Within rev-vdW-DF2//r2SCAN+rVV10, the etch step (*N)2(*NH)SiF + HF(g) + NH3(g) → (*N)(*NH)SiF2 + *NH + NH3(g) (HF breaking the Si-N back bond (to *N), with NH3 as the proton's relay) on β-Si<sub>3</sub>N<sub>4</sub>(0001) surface with 6.0 OH groups and 6.0 NH groups per nm² (cell area 1.50 nm²) (remark: not checked against measurements; the surface is metastable, as it has a lower form) is found to have an E<sub>coads</sub> (both molecules before reaction, negative when bound) of -1.33 eV, a reaction energy from separated reactants to separated products of 0.09 eV, a reaction energy E<sub>rxn</sub> (separated reactants to separated products, best of the sites sampled) of -0.14 eV and an energy of the adsorbed products relative to the separated reactants of -0.35 eV.
NH<sub>3</sub> on clean 4H-SiC(11-20) (0.93 intact molecules per nm²) was studied in r2SCAN+rVV10, where its min. d(N–Si), adsorbate N to surface Si equals 1.87 angstrom and its largest change in N–H bond distance upon adsorption equals 0.033 angstrom.
the reaction 5/2 [Al(CH3)2Cl]2(g) + 1/2 [RhCl3]2(g) + 3 H2(g) → RhAl(s) + 4 Al(CH3)Cl2(g) + 6 CH4(g) was studied in ωB97M(2) with measured sublimation enthalpies and rev-vdW-DF2's formation energy of the solid (remark: the same calculation in ωB97M-V missed its lab check), where its ΔH<sub>r</sub> at 298 K equals -7.54 eV.
Within ωB97X-D3(BJ), gaseous HfCl4(NMe3)⁻ (doublet, anion of: tetrachloro(trimethylamine)hafnium) is found to have a Hirshfeld charge of the hafnium atom of 0.34 e, a least positive Hirshfeld partial charge among the chlorine atoms of -0.35 e, a maximum Hirshfeld atomic charge q<sub>max</sub>(Cl) of -0.32 e, a Hirshfeld charge on the trimethylamine ligand of -0.02 e, a Hirshfeld spin density on Hf of 0.78 and a lowest Hirshfeld spin population (N<sub>α</sub> − N<sub>β</sub>) on one Cl atom of 0.03.
polar orthorhombic (Pca21) Hf0.5Zr0.5O2 with Ti on 25% of the cation sites (stress-free, one quasi-random Hf12Zr12Ti8O64 cell, uniform polarization reversal with the polar and spacer layers swapping roles) was studied in r2SCAN+rVV10, where its transition-state volume per cation equals 33.93 Å³ and its theoretical E<sub>g</sub> (at the transition state) equals 3.48 eV.
the surface reaction Al(CH<sub>3</sub>)<sub>2</sub>Cl_ads → Al(CH<sub>3</sub>)Cl_ads + CH<sub>3</sub>_ads over Mo(111) was studied in harmonic transition-state theory on rev-vdW-DF2 (remark: this method missed its lab check on barriers), where its log10(k<sub>f</sub>/s⁻¹) at 200 °C equals 7.3, its log10(k<sub>f</sub>/s⁻¹) at 300 °C equals 8.2, its log10(k<sub>f</sub>/s⁻¹) at 400 °C equals 8.8, its log10 of the reverse reaction rate per site in s⁻¹ at unit coverages and 300 °C equals 8.6 and its log10 of the reactive sticking probability at 300 °C equals 0.0.
Within rev-vdW-DF2 with HSE06 band edges, substitutional B on the Ta site in ferroelectric lithium tantalate (chemical potentials referenced to the elemental phases) (remark: not checked against measurements) is found to have a midgap formation energy of 5.31 eV and a stable charge state q at midgap E<sub>F</sub> of -2 e.
Within r2SCAN on HSE06 geometries, a vacancy of Ga next to a vacancy of P in zinc-blende GaP (F-43m) (charge +2, spin 1, about Cs symmetry, nucleus: P with 4 Ga at 2.36 to 2.38 Å, 6.61 Å from the atom with the most spin, mean of 2 alike) is found to have a local spin population from Voronoi analysis of 0.042 electrons.